Simulation summary

Within ωB97M-V/SMD//B3LYP-D4 with no outer waters, aqueous [MoF2(H2O)4]⁺ (octahedral, quartet) is found to have a Wiberg bond order from Mo to F of 0.55, a lowest Wiberg bond order from Mo to water of 0.29 and a highest Wiberg bond order from Mo to water of 0.33.

The reaction NH3(g) → N(surface) + 3/2 H2(g) on N/NiAl(110) with 1.1 N atoms nm⁻² adsorbed on the originally clean surface (in-plane supercell area: 0.92 nm2) was studied in r2SCAN+rVV10 (remark: this method missed its lab check), where its mean reaction energy (from zero up to this coverage) equals 0.46 eV.